O₂/Rh(100) by optB88-vdW//rev-vdW-DF2 (remark: the same calculation in rev-vdW-DF2 missed its lab check on binding energies) => harmonic free energy of adsorption at 10 Pa (200 °C) -0.76 eV, harmonic free energy of adsorption at 10 Pa (300 °C) -0.52 eV, harmonic free energy of adsorption at 10 Pa (400 °C) -0.28 eV
HF adsorbed on Al/Ru-terminated RuAl(110) by RPBE//rev-vdW-DF2 (remark: the same calculation in rev-vdW-DF2 missed its lab check on binding energies) => harmonic free energy of adsorption at 10 Pa (200 °C) 0.87 eV, harmonic free energy of adsorption at 10 Pa (300 °C) 1.06 eV, harmonic free energy of adsorption at 10 Pa (400 °C) 1.25 eV
Al(C2H5)2Cp adsorbed on Al-terminated Ni2Al3(10-11) by optB88-vdW//rev-vdW-DF2 (remark: the same calculation in rev-vdW-DF2 missed its lab check on binding energies; an adsorbate's ring lies on the surface, and has nearly left its metal; some starts fell apart, so it may be short-lived) => harmonic free energy of adsorption at 10 Pa (200 °C) -0.70 eV, harmonic free energy of adsorption at 10 Pa (300 °C) -0.40 eV, harmonic free energy of adsorption at 10 Pa (400 °C) -0.10 eV
Al(N(CH₃)₂)2I on Al-terminated D0_23 ZrAl₃(110) by RPBE//rev-vdW-DF2 (remark: the same calculation in rev-vdW-DF2 missed its lab check on binding energies; some starts fell apart, so it may be short-lived) => harmonic free energy of adsorption at 10 Pa (200 °C) 0.11 eV, harmonic free energy of adsorption at 10 Pa (300 °C) 0.44 eV, harmonic free energy of adsorption at 10 Pa (400 °C) 0.76 eV